Formula	Case	Functional	Remark	Result
the aqueous oxidation of the Ge-Si bond of Ge(SiH3)2F-SiH3 (a cluster model of SiGe) by HO2⁻	3 further explicit waters, etchant at 1 mol/L, multistep oxidation	ωB97M-V/SMD//B3LYP-D4	this method missed its lab check; no saddle was found, so a constrained structure stands in for it	ΔE‡_el (separated reactants → TS1, Si-O bond formation) -39.2 kJ mol⁻¹
SiF₃-H + H₂O₂ reaction (Si–H oxidation, aqueous)	3 further explicit waters, etchant at 1 mol/L, multistep oxidation	ωB97M-V/SMD//B3LYP-D4	this method missed its lab check; no saddle was found, so a constrained structure stands in for it	ΔE_el(separated reactants → TS1, Si–O formation + H transfer) -18.2 kJ mol⁻¹